LiH2AsO4 (C2/m) was studied in r²SCAN+D4, where its G-modulus equals 33 GPa and its E equals 87 GPa. ordered Mg₀.₇₅Zn₀.₂₅O (Pmma, orthorhombic) was studied in HSE06 hybrid DFT, where its computed smallest valence-to-conduction band separation at the same k-point equals 5.42 eV, its theoretical density equals 4.46 g/cm^3 and its energy above the convex hull of competing phases equals 31 meV per atom. Within r2SCAN meta-GGA, intermetallic Ti₂Ru₂Rh₂Ga₃ (I4/mmm, tetragonal) is found to have a bulk modulus B of 202 GPa. A H interstitial (Hᵢ) in Ba₃Sr₉Bi₄I₄Br₈ (P4/mmm, tetragonal) was studied in r²SCAN, against HSE06's band edges, where its donor level below the CBM equals 1.32 eV, its acceptor level position above Ev equals 0.26 eV, its deepest defect level measured from the nearest band edge equals 0.26 eV and its E_f(H_i⁺, EF = E_VBM) equals 1.30 eV. Within r²SCAN+rVV10, Cs3Li2Te2 (I4/mmm) is found to have a Wulff-averaged surface energy of 0.17 J/m², a fractional area of the dominant set of symmetry-equivalent faces on the Wulff polyhedron of 51 %, an equilibrium morphology flatness of 2.33, a Wulff shape elongation of 1, an equilibrium morphology sphericity of 0.82 and a formation energy of a 5 nm nanoparticle of -0.980 eV/atom. Within r2SCAN meta-GGA, Sc4AsS4 (I4/m) is found to have a bulk modulus B of 79 GPa. CsBaF3 (Pnma) was studied in r2SCAN meta-GGA, where its G-modulus equals 11 GPa and its E equals 31 GPa. In₄TiSe₂S₆ (R3m, rhombohedral) was studied in r²SCAN+rVV10, where its enthalpy of formation equals -0.9 eV/atom. Within r2SCAN meta-GGA, the (001) NbFe₁₀Co₁₆Ni₈Ga₁₃ surface (Pmm2, orthorhombic) (remark: on the NbNi4Ga3 side of (001), with the saddle 0.32 eV below the gas) is found to have a ΔE‡_diss from NH₃(g) (r²SCAN) of 0.00 eV. Within r2SCAN meta-GGA, intermetallic Sc₂ZrTaOs₄ (P4/mmm, tetragonal) is found to have a mean atomic volume of 17 Å^3/atom. Within HSE06 hybrid DFT, HfSi₅N₈ (C2/m, monoclinic) is found to have a computed smallest valence-to-conduction band separation at the same k-point of 3.68 eV, a computed band gap including spin-orbit coupling of 3.48 eV, a theoretical density of 4.61 g/cm^3 and an energy above the convex hull of competing phases of 63 meV per atom. Hf₉ZrInGa₃C₆Sb (P3m1, trigonal) was studied in PBEsol, for its lowest face, where its E_surf equals 0.39 J/m² and its Φ equals 4.52 eV. The (202̄1) surface of tungsten nitride (WN) (P6₃/mmc, hexagonal) was studied in r2SCAN meta-GGA, where its E_surf equals 1.5 J/m². Cu₂CdGeTe₂S₂ (C2, monoclinic) was studied in r²SCAN+rVV10, where its enthalpy of formation equals -0.3 eV/atom. Within r2SCAN meta-GGA, Ba₃Sc₂Cu₆Pb₂O₅ (Pmm2, orthorhombic) is found to have a net spin moment of 0.0 Bohr magnetons per atom. Within HSE06 hybrid DFT, Mg₄As₂O (R3̄, rhombohedral) is found to have a computed band gap of 1.4 eV. Mg2C3 (Pnnm) was studied in r2SCAN meta-GGA, where its net spin moment equals 0.0 Bohr magnetons per atom. BaMg₆Al₆Ti₂O₂₀ (R3̄, rhombohedral) was studied in r²SCANh, where its enthalpy of formation equals -3.2 eV/atom. Within HSE06 hybrid DFT, lithium copper phosphide (Li₂CuP) (F4̄3m, cubic) is found to have a net spin moment of 0.0 Bohr magnetons per atom. Within r2SCAN meta-GGA, intermetallic Ca₄Cu₃Ga (Amm2, orthorhombic) is found to have a G-modulus of 19 GPa and an E of 49 GPa. Na₈GdGa₅Ge₆O₂₄(BH₄)₂ (P4̄, tetragonal) was studied in PBE0, where its computed band gap equals 6.2 eV. potassium tin oxide (K₂Sn₂O₃) (Pmmn, orthorhombic) was studied in r²SCAN+rVV10, where its enthalpy of formation equals -1.6 eV/atom. Within band alignment in G0W0 (on r²SCAN's bands), the (010) surface of BN (Fmm2) is found to have an IP (G0W0, most stable surface) of 7.08 eV and an E_vac − E_CBM (G_0W_0) of 1.50 eV. In experiments on BN (cubic, F-43m), the electron affinity is -0.3 eV. The (011) surface of cesium silver chromium telluride (Cs₂AgCrTe₄) (Fddd, orthorhombic) was studied in r²SCAN+rVV10, where its E_surf equals 0.2 J/m².